Computed values

Q: What does PBE give for Ni4N in Pm-3m?
A: The net moment is 0.30 μB per atom.

Task: estimate the LDA result for copper gallium chromium selenide (CuGaCr2Se6) in #146.
Answer: net moment 0.43 μB per atom

Task: estimate the LDA result for ordered Ni2Si0.5Ge0.5O4 in #216.
Answer: net moment 0.57 μB per atom

Task: estimate the LDA result for a sheet of chromium diselenide (CrSe2) (remark: not the ground state).
Answer: net moment 0.69 μB per atom